Calculated properties

| formula | system | functional | remark | result |
|---|---|---|---|---|
| gaseous AlCl3(AsH3) | name: (arsine)trichloroaluminium | r2SCAN-D4//ωB97X-D3(BJ) | not checked against measurements; DFT may falsely share the charge between the ion's pieces | adiabatic ionisation energy (cation relaxes to weakly associated fragments) 9.65 eV |
| gaseous Te | name: tellurium atom | ωB97M-V//ωB97X-D3(BJ) | not checked against measurements | IP_ad 8.99 eV |
| gaseous ZnCl(CO) | name: carbonylchlorozinc | ωB97M-V//ωB97X-D3(BJ) | not checked against measurements; a ligand is only loosely held, with no true bond | IP_ad 7.13 eV |
| gaseous HO2 | name: hydroperoxyl radical | PBE0-D3(BJ)//ωB97X-D3(BJ) | - | IP_ad 11.16 eV |
| gaseous CH3CCl3 | name: 1,1,1-trichloroethane | CCSD(T)//ωB97X-D3(BJ) | not checked against measurements | adiabatic ionisation energy (cation relaxes to weakly associated fragments) 10.66 eV; EA_ad (anion is a loosely bound fragment complex) 0.81 eV; E(neutral) − E(anion) at the optimised anion geometry (weakly bound fragments) 3.95 eV |
| gaseous TiCl3(NHtBu) | name: (tert-butylamido)trichlorotitanium | PBE0-D3(BJ)//ωB97X-D3(BJ) | not checked against measurements; the ion is at best metastable | IP_ad 8.76 eV |
| gaseous AlHF | name: fluorohydridoaluminium | B2GP-PLYP-D3(BJ)//ωB97X-D3(BJ) | - | IP_ad 7.72 eV |
| gaseous ScMe | name: methylscandium | PBE0-D3(BJ)//ωB97X-D3(BJ) | not checked against measurements | IP_ad 6.08 eV; VEA 0.55 eV; EA_ad 0.65 eV; VDE (anion) 0.74 eV |